DFT results

metastable Al₃Sc(111)/N-terminated wurtzite AlN(000-1) coincidence interface with Sc substituting for Al, AlN strained 3.2% and 3.2% to fit a 4:13 surface-cell match at 13.9°, antisite density one per 1.16 nm²
functional: GGA-PBEsol
remark: the same calculation in r2SCAN missed its lab check; an idealized interface, with no sites tried inside the AlN; the clean interface may be only metastable; the fracture surfaces are metastable; the conductor would break within itself first; includes a transfer of charge that parted faces wouldn't have
antisite-induced change in W_sep per atom, Rice–Wang thermodynamic model, antisite on the AlN fracture surface (negative if embrittling): -4.82 eV

amorphous Ga₂O₃, Ga atom (bonded to 5 O at 1.83 to 2.03 Å), pristine, quenched model 5
functional: LAK on r2SCAN geometries
remark: such values missed their lab check; a learned potential made the glass
⁷¹Ga NMR quadrupolar coupling parameter C_Q: 14.4 MHz

amorphous In-Ga-Zn-O (In:Ga:Zn = 1:2:1), Ga atom (bonded to 4 O at 1.83 to 1.90 Å), pristine, quenched model 6
functional: LAK on r2SCAN geometries
remark: such values missed their lab check; a learned potential made the glass
⁷¹Ga NMR quadrupolar coupling parameter C_Q: 14.4 MHz

clean InAs(111)B-(2×2) surface, reaction Zn(C2H5)2(g) → ZnC2H5* + C2H5* (dissociative adsorption) at two atoms of one trimer (bare As and bare As), 1.92 nm² simulation cell
functional: transition-state theory on RPBE//r2SCAN+rVV10
remark: r2SCAN+rVV10 missed its lab check on barriers
log₁₀ of the rate of crossing the barrier from the gas, per free site, in s⁻¹, at p = 1 Torr and T = 400 °C: -10.6
log₁₀ of the rate of crossing the barrier from the gas, per free site, in s⁻¹, at p = 1 Torr and T = 550 °C: -8.6
log₁₀ of the rate of crossing the barrier from the gas, per free site, in s⁻¹, at p = 1 Torr and T = 700 °C: -7.1

hexagonal wurtzite Al₀.₆₇Sc₀.₃₃N(0001) slab between the Ti-terminated (111) surfaces of two TiN electrodes shorted together, 8 cation planes thick, ordered alloy with zigzag chains of the rarer cation, rock-salt TiN strained to fit the film, single domain, with Mg in place of all the outermost cations at its top interface, polarized toward the top interface, planes counted from the interface that the polarization points away from
functional: r2SCAN+rVV10
remark: not checked against measurements; the electrode is strained by up to 5.6%; an interface reacted
electronic density of states D(EF) in cation layer 1: 0.073 per eV per cation
electronic density of states D(EF) in cation layer 2: 0.0084 per eV per cation
electronic density of states D(EF) in cation layer 3: 0.0010 per eV per cation
electronic density of states D(EF) in cation layer 4: 0.00021 per eV per cation
electronic density of states D(EF) in cation layer 5: 0.00090 per eV per cation
electronic density of states D(EF) in cation layer 6: 0.0041 per eV per cation

the aqueous equilibrium [Mn(C3H2O4)(H2O)4] ⇌ [Mn(C3H2O4)(OH)(H2O)3]⁻ + H⁺, ligand, in any protonation state: malonate
functional: ωB97M-V/SMD//B3LYP-D4 with no outer waters and a literature proton hydration energy
remark: this method missed its lab check; the method's mean absolute error on like measurements is 4.1 log units
pKa value at 25 °C: 14.4
standard reaction Gibbs energy at 25 °C: 82.1 kJ mol⁻¹

α-cristobalite SiO2(101) with 4.9 F per nm², one impact of a neutral 50 eV Ar atom, incident along the normal, aimed at a point 0.1 Å from the highest Si atom, on a line that passes 0.72 Å from F 1.3 Å above the top and 0.10 Å from Si 0.1 Å below the top, slab at 0 K
functional: RPBE on r2SCAN geometries
remark: not checked against measurements; one trajectory, not a mean
ΔE from the pre-impact slab and free projectile to the relaxed slab and everything that left it, at rest: 4.10 eV

anatase TiO₂ supercell of 16 formula units with 1 B substituting for Ti and 1 F for O, lowest-energy config. found, stress σ = 0, s.g. P1, ideal anatase axes a ≤ b
functional: GGA-PBEsol
remark: not checked against measurements; the cell is polar, so this may be a frozen ferroelectric's response; includes local shifts around the defects
ionic polarization calculated from formal charges: 11.0 μC/cm2

the reaction Al(N(CH3)2)3I* → Al(N(CH3)2)3* + I* on Al-terminated D023-ZrAl3(110)
functional: rev-vdW-DF2
remark: this method missed its lab check
intrinsic activation energy of the surface step, from the adsorbed reactant: 0.55 eV

ordered In₀.₂₅Al₀.₇₅As (#215), gadolinium substituting for aluminum, ordered phase of the alloy, optimal growth conditions for incorporation, chemical potentials of -2.83 eV (Gd) and -0.47 eV (Al) relative to their elemental references
functional: r2SCAN with HSE06 band edges
remark: the defect may not keep this charge in a larger cell; the guest's 4f shell is frozen; not checked against measurements
E_form at the VBM (q = +1): 2.38 eV
E_form at the VBM (q = -1): 4.46 eV
E_form at the VBM (q = -2): 7.19 eV

rock-salt MgO, rhenium substituting for magnesium, spin-polarized, total moment 3 μB at charge state +2 and 2 μB at charge state +1
functional: DD-r2SCAN
ε(+2/+1) − Ev: 4.72 eV
Ec − ε(+2/+1): 3.90 eV

interstitial H near the interface of HfO2/SiO2 on Si(001), 2.8 Å into the amorphous SiO2 from interface 3, the second interface of SiO2 with HfO2, bonded to 1 O at charge +1, bonded to 1 Si at charge -1
functional: TASK
remark: one site in one model; includes a wider rearrangement of the stack; its rebonding leaves an atom further out short of a bond; the same calculation in HSE06 missed its lab check
thermodynamic transition level ε(+1/-1) relative to the Si valence band maximum: 0.29 eV

H added to a regular As-As bond near the interface of Al₂O₃ on the As-terminated (001) face of In₀.₅Ga₀.₅As, in In₀.₅Ga₀.₅As, 1.2 Å from the lower As-terminated In₀.₅Ga₀.₅As(001)/Al₂O₃ interface (no. 2)
functional: TASK
remark: one site in one model; the passivant doesn't stay bonded at the defect; includes a wider rearrangement of the stack; the same calculation in HSE06 missed its lab check
E(+1/-1) − EV, with EV of In₀.₅Ga₀.₅As: 0.43 eV

alpha-Al₂O₃, carbon substituting for oxygen, total magnetization (μB): 1 for q = -1, 0 for q = -2, metastable minimum for q = -1
functional: DD-r2SCAN
ε(-1/-2) − Ev: 5.41 eV
Ec − ε(-1/-2): 4.74 eV

GaN(0001) with three NH₂ and one NH₃ per four outermost Ga atoms, one on each, C atom (in C2H3O2, which has no bond to the surface; bonded to 3 H and C) of reacted acetic acid (split into C2H3O2 (with no bond to the surface) and H (on N)), θ = 0.95 nm⁻²
functional: HSE06 ΔSCF on r2SCAN+rVV10 geometries
remark: its lab check passed, but had no case like this; the slab has an unscreened polarization field; the slab's own field lowers the top's lines by roughly 0.2 eV against the substrate's; other products may be lower
EB(C 1s) (adsorbate-free surface E_vac = 0, calibrated to one experimental line): 288.91 eV

2H-WSe₂ (space group P63/mmc) with V replacing 4.17% of the W atoms (6.7×10²⁰ cm⁻³), layered bulk, neutral dopants in a periodic supercell, undoped r2SCAN+rVV10 lattice parameters, without SOC
functional: LAK on r2SCAN+rVV10 geometries
remark: not checked against measurements; the sampled k-points may miss some valleys
εv − εF for the undoped host with a jellium background at matched hole concentration: 0.302 eV

the gas-phase protolysis Ta(CH3O)I4 + CH3OH → Ta(CH3O)2I3 + HI
functional: transition-state theory with Eckart tunneling on ωB97M-V//ωB97X-D3(BJ)
remark: this method missed its lab check on rates
base-10 logarithm of the limiting high-pressure rate constant k∞ in cm³ molecule⁻¹ s⁻¹ at 100 °C: -13.8
base-10 logarithm of the limiting high-pressure rate constant k∞ in cm³ molecule⁻¹ s⁻¹ at 200 °C: -14.0
base-10 logarithm of the limiting high-pressure rate constant k∞ in cm³ molecule⁻¹ s⁻¹ at 300 °C: -14.1
base-10 logarithm of the limiting high-pressure rate constant k∞ in cm³ molecule⁻¹ s⁻¹ at 400 °C: -14.2

atomic C adsorbed on Si-terminated NiSi2(111) precovered with 7.8 CO per nm², 1.15 nm² cell
functional: rev-vdW-DF2
remark: the surface itself rearranges; the layer has a lower arrangement that the search missed; the layer is metastable
minimum adsorbate–surface C–Si distance: 1.88 Å
minimum adsorbate–surface C–Ni distance: 2.10 Å

antipolar orthorhombic (Pbca) ZrO2 with La on 12.5% of the cation sites and Mo on 6.25% of the cation sites, stress-free, one quasi-random Zr26La4Mo2O64 cell
functional: r²SCAN
remark: not checked against measurements
shortest pseudocubic lattice parameter: 5.134 Å
bpc (apc ≤ bpc ≤ cpc): 5.171 Å
long-axis lattice parameter of the pseudocubic cell: 5.331 Å

perovskite BaTiO3 with 2 Y for Ba and 2 Al for Ti in 8 formula units, one quasi-random cell, stress-free, space group Cm
functional: r2SCAN+rVV10
remark: not checked against measurements
normalized projection of the VBM onto O atoms: 0.98
Ti-projected weight of the conduction band edge: 0.89
O-projected weight of the conduction band edge: 0.07

transition state 2 of the aqueous-phase SiF₃-OSiH₃ + HF reaction (Si–O scission, cluster model of SiO₂), 1 further explicit water, etchant at 1 mol/L, associative path; at this point: H transfer
functional: ωB97M-V/SMD//B3LYP-D4
Wiberg bond index (WBI) for the Si-O bond to the departing group: 0.61
IAO charge on the central Si atom: 2.06 e
partial charge on the leaving oxygen from intrinsic atomic orbital analysis: -1.04 e

SnO₂(110) (rutile, initially clean) + 1.6 HF(ads) per nm², reaction HF(g) → HF(surface, split or whole), in-plane supercell area: 1.29 nm2
functional: RPBE//r2SCAN+rVV10
remark: not checked against measurements; sensitive to the slab's thickness
mean reaction energy between zero coverage and this coverage: -1.51 eV
average reaction energy from 0.8 per nm² to this coverage: -1.52 eV

gaseous CoCp(PMe3), name: (cyclopentadienyl)(trimethylphosphine)cobalt
functional: B2GP-PLYP-D3(BJ)//ωB97X-D3(BJ)
remark: not checked against measurements; spin-contaminated; an electronic state is unsure; more diffuse functions might bind the anion more; the ion is at best metastable; a dipole-bound anion wouldn't show in this basis
AEA: -0.60 eV

hydroxylated anatase TiO₂ (001) facet with 4.7 singly coordinated OH groups per nm², surface Ti atom (bonded to 6 O; 1.5 Å below the adsorbate-free surface's top heavy atom) beside intact adsorbed EtCOOH, θ = 0.78 nm⁻²
functional: PBEsol ΔSCF on r2SCAN+rVV10 geometries
remark: the real surface's full reconstruction is left out; less sure for a transition metal in a compound
Ti 2p3/2 binding energy shift relative to the substrate peak: -0.39 eV